Simulation summary

Calculations on the fluorine–lutetium neutral-atom pair in isolation (lowest electronic state found, spin-unrestricted) with scalar-relativistic ωB97M-V (remark: unlike r2SCAN's) yield a N_α − N_β at R = 0.45 Å of 2, a N_α − N_β at R = 0.5 Å of 2, a N_α − N_β at R = 0.6 Å of 2 and a N_α − N_β at R = 0.7 Å of 2.

Calculations on the tin–barium neutral-atom pair in isolation (lowest electronic state found, spin-unrestricted) with scalar-relativistic r2SCAN yield a N_α − N_β at R = 0.35 Å of 0.00, a N_α − N_β at R = 0.4 Å of 0.00, a N_α − N_β at R = 0.45 Å of 0.00, a N_α − N_β at R = 0.5 Å of 0.00, a N_α − N_β at R = 0.7 Å of 2 and a N_α − N_β at R = 0.8 Å of 4.

With scalar-relativistic r2SCAN, we obtain for an isolated pair of neutral P and Nb atoms (lowest electronic state found, spin-unrestricted) a N_α − N_β at R = 0.5 Å of 0.00, a N_α − N_β at R = 0.6 Å of 0.00, a N_α − N_β at R = 0.7 Å of 0.00, a N_α − N_β at R = 0.8 Å of 0.00, a N_α − N_β at R = 0.9 Å of 0.00 and a N_α − N_β at R = 1 Å of 2.

With scalar-relativistic r2SCAN, we obtain for the manganese–nickel neutral-atom pair in isolation (lowest electronic state found, spin-unrestricted) a N_α − N_β at R = 1.2 Å of 3, a N_α − N_β at R = 1.3 Å of 5, a N_α − N_β at R = 1.4 Å of 5, a N_α − N_β at R = 1.5 Å of 5, a N_α − N_β at R = 1.6 Å of 5 and a N_α − N_β at R = 1.8 Å of 5.

Calculations on the potassium–bismuth neutral-atom pair in isolation (lowest electronic state found, spin-unrestricted) with scalar-relativistic r2SCAN yield a N_α − N_β at R = 2.2 Å of 0.00, a N_α − N_β at R = 2.4 Å of 2, a N_α − N_β at R = 2.6 Å of 2, a N_α − N_β at R = 2.8 Å of 2 and a N_α − N_β at R = 3 Å of 2.

With scalar-relativistic r2SCAN, we obtain for the phosphorus–zinc neutral-atom pair in isolation (lowest electronic state found, spin-unrestricted) a N_α − N_β at R = 1.1 Å of 1, a N_α − N_β at R = 1.2 Å of 1, a N_α − N_β at R = 1.3 Å of 1, a N_α − N_β at R = 1.4 Å of 1, a N_α − N_β at R = 1.5 Å of 1 and a N_α − N_β at R = 1.6 Å of 1.

Calculations on a free pair of neutral phosphorus atoms (lowest electronic state found, spin-unrestricted) with scalar-relativistic r2SCAN yield a N_α − N_β at R = 0.125 Å of 0.00, a N_α − N_β at R = 0.15 Å of 0.00, a N_α − N_β at R = 0.2 Å of 0.00, a N_α − N_β at R = 0.25 Å of 0.00, a N_α − N_β at R = 0.3 Å of 2 and a N_α − N_β at R = 0.35 Å of 2.

Calculations on an isolated pair of neutral F and Pt atoms (lowest electronic state found, spin-unrestricted) with scalar-relativistic r2SCAN yield a N_α − N_β at R = 0.6 Å of 1, a N_α − N_β at R = 0.7 Å of 1, a N_α − N_β at R = 0.8 Å of 1, a N_α − N_β at R = 0.9 Å of 1, a N_α − N_β at R = 1 Å of 1 and a N_α − N_β at R = 1.1 Å of 1.

Calculations on the aluminum–molybdenum neutral-atom pair in isolation (lowest electronic state found, spin-unrestricted) with scalar-relativistic CCSD(T) (remark: unlike r2SCAN's) yield a N_α − N_β at R = 1.2 Å of 1.

With scalar-relativistic r2SCAN, we obtain for the boron–lead neutral-atom pair in isolation (lowest electronic state found, spin-unrestricted) a N_α − N_β at R = 1.8 Å of 3 and a N_α − N_β at R = 2 Å of 3.

With scalar-relativistic Hartree-Fock, we obtain for the fluorine–manganese neutral-atom pair in isolation (lowest electronic state found, spin-unrestricted) (remark: unlike r2SCAN's) a N_α − N_β at R = 0.45 Å of 2, a N_α − N_β at R = 0.5 Å of 2, a N_α − N_β at R = 0.8 Å of 2 and a N_α − N_β at R = 1.4 Å of 6.

Calculations on the carbon–nitrogen neutral-atom pair in isolation (lowest electronic state found, spin-unrestricted) with scalar-relativistic r2SCAN yield a N_α − N_β at R = 0.05 Å of 1, a N_α − N_β at R = 0.07 Å of 1, a N_α − N_β at R = 0.1 Å of 1, a N_α − N_β at R = 0.125 Å of 1, a N_α − N_β at R = 0.15 Å of 1 and a N_α − N_β at R = 0.2 Å of 1.

Calculations on the lithium–cesium neutral-atom pair in isolation (lowest electronic state found, spin-unrestricted) with scalar-relativistic CCSD(T) (remark: unlike r2SCAN's) yield a N_α − N_β at R = 1.6 Å of 0.00 and a N_α − N_β at R = 1.8 Å of 0.00.

Calculations on the argon–arsenic neutral-atom pair in isolation (lowest electronic state found, spin-unrestricted) with scalar-relativistic r2SCAN yield a N_α − N_β at R = 1.1 Å of 1, a N_α − N_β at R = 1.2 Å of 1, a N_α − N_β at R = 1.3 Å of 1, a N_α − N_β at R = 1.4 Å of 1, a N_α − N_β at R = 1.5 Å of 1 and a N_α − N_β at R = 1.6 Å of 1.

Calculations on the potassium–arsenic neutral-atom pair in isolation (lowest electronic state found, spin-unrestricted) with scalar-relativistic MP2 (remark: unlike r2SCAN's) yield a N_α − N_β at R = 0.8 Å of 0.00.

With scalar-relativistic CCSD(T), we obtain for an isolated pair of neutral O and Cr atoms (lowest electronic state found, spin-unrestricted) (remark: unlike r2SCAN's) a N_α − N_β at R = 0.125 Å of 0.00, a N_α − N_β at R = 0.15 Å of 0.00, a N_α − N_β at R = 1.2 Å of 2 and a N_α − N_β at R = 1.3 Å of 2.

With scalar-relativistic ωB97M-V, we obtain for an isolated pair of neutral P and V atoms (lowest electronic state found, spin-unrestricted) (remark: unlike r2SCAN's) a N_α − N_β at R = 1.1 Å of 2, a N_α − N_β at R = 1.2 Å of 2 and a N_α − N_β at R = 1.4 Å of 2.

With scalar-relativistic LDA, we obtain for the potassium–germanium neutral-atom pair in isolation (lowest electronic state found, spin-unrestricted) (remark: unlike r2SCAN's) a N_α − N_β at R = 0.3 Å of 1.

With scalar-relativistic MP2, we obtain for the nitrogen–scandium neutral-atom pair in isolation (lowest electronic state found, spin-unrestricted) (remark: unlike r2SCAN's) a N_α − N_β at R = 0.125 Å of 2, a N_α − N_β at R = 0.15 Å of 2, a N_α − N_β at R = 0.2 Å of 2, a N_α − N_β at R = 0.25 Å of 2, a N_α − N_β at R = 0.3 Å of 2 and a N_α − N_β at R = 0.35 Å of 2.

Calculations on the rubidium–bismuth neutral-atom pair in isolation (lowest electronic state found, spin-unrestricted) with scalar-relativistic CCSD(T) (remark: unlike r2SCAN's) yield a N_α − N_β at R = 2.4 Å of 0.00.

With scalar-relativistic r2SCAN, we obtain for the cobalt–iridium neutral-atom pair in isolation (lowest electronic state found, spin-unrestricted) a N_α − N_β at R = 0.35 Å of 0.00, a N_α − N_β at R = 0.4 Å of 0.00, a N_α − N_β at R = 0.45 Å of 0.00, a N_α − N_β at R = 0.5 Å of 2, a N_α − N_β at R = 0.7 Å of 2 and a N_α − N_β at R = 0.8 Å of 2.

Calculations on the tungsten–gold neutral-atom pair in isolation (lowest electronic state found, spin-unrestricted) with scalar-relativistic LDA (remark: unlike r2SCAN's) yield a N_α − N_β at R = 1.4 Å of 3, a N_α − N_β at R = 1.5 Å of 3 and a N_α − N_β at R = 1.6 Å of 3.

With scalar-relativistic Hartree-Fock, we obtain for the nickel–bismuth neutral-atom pair in isolation (lowest electronic state found, spin-unrestricted) (remark: unlike r2SCAN's) a N_α − N_β at R = 0.35 Å of 5, a N_α − N_β at R = 1.6 Å of 3, a N_α − N_β at R = 1.8 Å of 3, a N_α − N_β at R = 2 Å of 3 and a N_α − N_β at R = 2.2 Å of 5.

Calculations on the neon–krypton neutral-atom pair in isolation (lowest electronic state found, spin-unrestricted) with scalar-relativistic r2SCAN yield a N_α − N_β at R = 2.8 Å of 0.00 and a N_α − N_β at R = 3 Å of 0.00.

Calculations on the gallium–ruthenium neutral-atom pair in isolation (lowest electronic state found, spin-unrestricted) with scalar-relativistic r2SCAN (remark: spin-contaminated, so the true ground state's may differ) yield a N_α − N_β at R = 1.8 Å of 1 and a N_α − N_β at R = 2 Å of 1.

Calculations on the chromium–hafnium neutral-atom pair in isolation (lowest electronic state found, spin-unrestricted) with scalar-relativistic r2SCAN yield a N_α − N_β at R = 1.3 Å of 0.00, a N_α − N_β at R = 1.4 Å of 0.00, a N_α − N_β at R = 1.5 Å of 2 and a N_α − N_β at R = 1.6 Å of 2.

With scalar-relativistic r2SCAN, we obtain for the iron–mercury neutral-atom pair in isolation (lowest electronic state found, spin-unrestricted) a N_α − N_β at R = 0.35 Å of 0.00, a N_α − N_β at R = 0.4 Å of 0.00, a N_α − N_β at R = 0.45 Å of 0.00, a N_α − N_β at R = 0.6 Å of 0.00, a N_α − N_β at R = 0.7 Å of 0.00 and a N_α − N_β at R = 0.8 Å of 0.00.

Calculations on the oxygen–lutetium neutral-atom pair in isolation (lowest electronic state found, spin-unrestricted) with scalar-relativistic r2SCAN yield a N_α − N_β at R = 0.2 Å of 1, a N_α − N_β at R = 0.25 Å of 1, a N_α − N_β at R = 0.3 Å of 1, a N_α − N_β at R = 0.35 Å of 1, a N_α − N_β at R = 0.4 Å of 3 and a N_α − N_β at R = 0.45 Å of 3.

Calculations on the iron–hafnium neutral-atom pair in isolation (lowest electronic state found, spin-unrestricted) with scalar-relativistic LDA (remark: unlike r2SCAN's) yield a N_α − N_β at R = 0.3 Å of 2.

With scalar-relativistic Hartree-Fock, we obtain for an isolated pair of neutral Ni and Cu atoms (lowest electronic state found, spin-unrestricted) (remark: unlike r2SCAN's) a N_α − N_β at R = 1.6 Å of 3, a N_α − N_β at R = 1.8 Å of 3 and a N_α − N_β at R = 2 Å of 3.

Calculations on the chromium–germanium neutral-atom pair in isolation (lowest electronic state found, spin-unrestricted) with scalar-relativistic r2SCAN yield a N_α − N_β at R = 0.6 Å of 0.00, a N_α − N_β at R = 0.7 Å of 0.00, a N_α − N_β at R = 0.8 Å of 0.00, a N_α − N_β at R = 0.9 Å of 0.00, a N_α − N_β at R = 1 Å of 0.00 and a N_α − N_β at R = 1.1 Å of 2.

Calculations on the chromium–nickel neutral-atom pair in isolation (lowest electronic state found, spin-unrestricted) with scalar-relativistic MP2 (remark: less sure, as one determinant describes the pair poorly; unlike r2SCAN's) yield a N_α − N_β at R = 1.3 Å of 2 and a N_α − N_β at R = 1.6 Å of 2.